Computed values

cubic Laves phase LaAl2 in Fd-3m by SevenNet-l3i5 (machine-learned potential) → B_0 64 GPa [measured: bulk modulus = 69 GPa]
NaLiCrO4 in I-4 by PET-OMat-S (machine-learned potential) → B_0 32 GPa
Al6 Si5 in R3̄c, no. 167, constrained to the Al₆Ge₅ lattice by MACE-MPA-0 (machine-learned potential) → B_0 56 GPa
O1 Sr1 Te1 Zn1 in P6₃mc, no. 186 by MACE-MPA-0 (machine-learned potential) → B_0 42 GPa
ordered Mg₀.₂₅Zn₀.₇₅Se in P4̄3m, no. 215 by DFT-r2SCAN → B_0 61 GPa
sodium dichromate(VI) in C2/m, no. 12 by SevenNet-0 (machine-learned potential) → B_0 27 GPa
Au3 Co1 in Pm3̄m, no. 221, constrained to the CoPt₃ lattice by DFT-HSE06 (remark: doubtful: the run may have ended in a false, metastable or unconverged electronic or spin state) → B_0 271 GPa
TiSnPt10P2 in I4/mmm by PET-MAD-S 1.6 (machine-learned potential) → B_0 194 GPa